{"compound": "hexagonal Tb2O3", "method": "PBEsol", "magnetization M [μB/atom]": 2.40}
{"compound": "Co4Fe3", "system": "(001) slab, film thickness ~10 Å, {100}-oriented with respect to the parent cubic axes, Ni in place of the outermost Co", "method": "WC", "density of electronic states g(E) within roughly 0.2 eV on either side of the Fermi level [states/eV per atom]": 0.995, "spin polarization near the Fermi level [%]": -71.28, "largest single-site spin moment (m_max) [Bohr magnetons]": 2.737}
{"compound": "Ga2Al3As3Sb2", "space_group": "I-4m2", "method": "r2SCAN", "theoretical Eg [eV]": 1.15}
{"compound": "Ti2FeCoSb2", "space_group": "P-4m2", "system": "Nb substituting for Ti, 1 in 8", "method": "PBEsol", "lattice parameter a [Å]": 4.136, "unit-cell parameter c [Å]": 5.838, "average distance from the impurity site to the 4 nearest atoms [Å]": 2.514, "relative change in volume per atom [%]": 0.102}
{"compound": "Pb3MgS2Se2 (11-20) surface", "space_group": "R3m", "system": "film 6.2 angstroms in thickness", "method": "HISS+SOC", "ionisation energy [eV]": 5.13}
{"compound": "V2MoCo", "space_group": "Fm-3m", "system": "neutral Co vacancy, 32-atom cell, from the pure elements", "method": "r2SCAN", "defect formation energy [eV]": 3.25}
{"compound": "Co2Ir3Ru2 (100) surface", "space_group": "C2/m", "system": "film 8.7 angstroms in thickness", "method": "PBEsol", "magnetization M [μB/atom]": 0.41}
{"compound": "WO3", "space_group": "P-421m", "system": "Co_W center, 1 in every 8 substituted", "method": "PBEsol", "remark": "doubtful: the moment doesn't fit the electron count, so bands are partly filled on this k-mesh", "M_tot per cell [Bohr magnetons]": 2.794, "largest single-site spin moment (m_max) [Bohr magnetons]": 0.843}
{"compound": "Sn2La6Te3S", "space_group": "P-1", "method": "r2SCAN", "density of electronic states g(E) within roughly 0.4 eV on either side of the Fermi level [states/eV per atom]": 0.410}
{"compound": "In3Ca4", "space_group": "R-3", "system": "neutral v_Ca center (next to 2 Ca and 6 In), 28-atom simulation cell, In-rich chemical potentials", "method": "r2SCAN+SOC", "remark": "doubtful: it includes the strain energy of another functional's geometry", "defect formation energy [eV]": -0.27}
{"compound": "Co2RhIr", "space_group": "I-4m2", "method": "PET-OMat-S (machine-learned potential)", "Voigt–Reuss–Hill shear modulus [GPa]": 127.4, "Young's modulus E in the Hill approximation [GPa]": 292.8, "C11 [GPa]": 244.1, "C12 [GPa]": 93.57, "C13 [GPa]": 77.75, "C33 [GPa]": 267.2}
{"compound": "Y3RhGe3", "space_group": "P-1", "system": "In substituting for Ge (next to 1 Ge, 3 Rh and 5 Y), 1 in 12", "method": "PET-OMat-S (machine-learned potential)", "ΔE_sub [eV]": 1.03}
{"compound": "Rh4BaO8", "space_group": "R-3m", "system": "Se_O center (site 1 of 2), 1 in every 16 substituted", "method": "HSE06", "theoretical widest band gap in the vicinity of the Fermi level [eV]": 1.808, "theoretical gap between the highest occupied and lowest unoccupied levels [eV]": 0.065}
{"compound": "Rh3Ni2CuAl6", "space_group": "C2/m", "system": "(001) surface, 12.4 Å film", "method": "r2SCAN+rVV10", "density of electronic states g(E) within roughly 0.2 eV on either side of the Fermi level [states/eV per atom]": 0.445}
{"compound": "RhCoAl2", "space_group": "Fm-3m", "system": "(110) surface, 8.2 Å film", "method": "r2SCAN", "density of electronic states g(E) within roughly 0.2 eV on either side of the Fermi level [states/eV per atom]": 0.556}
{"compound": "InRh2Fe", "space_group": "Fm-3m", "method": "vdW-DF-cx", "magnetization M [μB/atom]": 1.06}
{"compound": "InPt2Sc (110) surface", "space_group": "P4/mmm", "system": "film 12.1 angstroms in thickness", "method": "r2SCAN+SOC", "specific surface energy [J m⁻²]": 0.94}
{"compound": "ordered SnS0.2Te0.8", "space_group": "R-3m", "method": "PBEsol", "formation energy from the elements [eV atom⁻¹]": -0.32}
{"compound": "NiLaO6I (11-20) surface", "space_group": "P312", "system": "film 7.8 angstroms in thickness", "method": "r2SCAN+rVV10", "magnetization M [μB/atom]": 0.07}
{"compound": "KAl2NbO6", "space_group": "C2/c", "method": "PBEsol", "remark": "doubtful", "harmonic mean of the directional hole effective masses [m₀]": 4.323}
{"compound": "AlZn2Sc2 (100) surface", "space_group": "P4/mbm", "system": "film 6.7 angstroms in thickness", "method": "r2SCAN", "theoretical Eg [eV]": 0.00}
{"compound": "trigonal GeSb4Te7", "system": "Ir_Ge center, 1 in every 4 substituted", "method": "r2SCAN+rVV10", "lattice parameter a [Å]": 4.258, "unit-cell parameter c [Å]": 24.05, "average distance from the impurity site to the 6 nearest atoms [Å]": 2.722, "relative change in volume per atom [%]": -0.781}
{"compound": "Ba9Ge4O", "space_group": "C2/m", "method": "SCAN+rVV10", "theoretical widest band gap in the vicinity of the Fermi level [eV]": 0.252, "theoretical gap between the highest occupied and lowest unoccupied levels [eV]": 0.252}
{"compound": "Rh2O3(II)-type Fe2O3 (100) surface", "space_group": "Pbcn", "system": "film 3.4 angstroms in thickness", "method": "LDA", "magnetization M [μB/atom]": 1.41}
{"compound": "ordered Ga0.2Al0.8Sb (100) surface", "space_group": "I-4m2", "system": "film 4.4 angstroms in thickness", "method": "HSE06", "conduction band minimum below the vacuum level [eV]": 3.52}
{"compound": "Rh2Co3", "space_group": "R-3m", "method": "optPBE-vdW", "remark": "doubtful: it includes the strain energy of another functional's geometry", "formation energy from the elements [eV atom⁻¹]": 0.08}
{"compound": "FeHfScMg (110) surface", "space_group": "P4mm", "system": "film 10.8 angstroms in thickness", "method": "LDA", "remark": "doubtful: it includes the strain energy of another functional's geometry", "specific surface energy [J m⁻²]": 1.52}
{"compound": "Li2PtO3", "space_group": "C2/m", "system": "Pb substituting for Li (site 1 of 3), 1 in 12", "method": "PET-MAD-S 1.6 (machine-learned potential)", "ΔE_sub [eV]": 3.94}
{"compound": "CrIr3", "space_group": "Pm-3m", "system": "(111) surface, 6.5 Å film", "method": "r2SCAN", "remark": "doubtful", "spin polarization near the Fermi level [%]": 22.01}
{"compound": "BiSrNa (10-10) surface", "space_group": "P-62m", "system": "film 14.4 angstroms in thickness", "method": "PBEsol+D3(BJ)", "remark": "doubtful: it includes the strain energy of another functional's geometry", "specific surface energy [J m⁻²]": 0.84}
{"compound": "LaPdAuGe2", "space_group": "P4/nmm", "method": "HSE06", "theoretical Eg [eV]": 0.00}
{"compound": "Bi2Au3Mg8", "space_group": "Cmmm", "system": "neutral v_Mg center (11-fold site), calculated in a cell of 26 atoms", "method": "r2SCAN+rVV10", "density of electronic states g(E) within roughly 0.4 eV on either side of the Fermi level [states/eV per atom]": 0.298}